Calculated properties

Hf₂Pd₂GaSb (No. 122) by r2SCAN → ratio of bulk to shear moduli (K/G) 2.28, longitudinal sound velocity v_L 4.55 km s⁻¹, transverse wave speed c_T 2.39 km s⁻¹, average speed of sound 2.68 km s⁻¹, Debye temperature 293 K, theoretical minimum κ_L 0.70 W/m·K
PtSiSb (No. 61) by r2SCAN → ratio of bulk to shear moduli (K/G) 1.58, longitudinal sound velocity v_L 5.05 km s⁻¹, transverse wave speed c_T 2.96 km s⁻¹, average speed of sound 3.28 km s⁻¹, Debye temperature 363 K, theoretical minimum κ_L 0.84 W/m·K
AgCr2Se4 (Fd-3m) by r2SCAN (remark: metallic, and in good metals electrons carry most of the heat) → ratio of bulk to shear moduli (K/G) 4.58, longitudinal sound velocity v_L 4.01 km s⁻¹, transverse wave speed c_T 1.65 km s⁻¹, average speed of sound 1.87 km s⁻¹, Debye temperature 199 K, theoretical minimum κ_L 0.52 W/m·K
BaZrTe3 (Pnma) by r2SCAN+rVV10 → ratio of bulk to shear moduli (K/G) 1.80, longitudinal sound velocity v_L 3.32 km s⁻¹, transverse wave speed c_T 1.88 km s⁻¹, average speed of sound 2.09 km s⁻¹, Debye temperature 193 K, theoretical minimum κ_L 0.38 W/m·K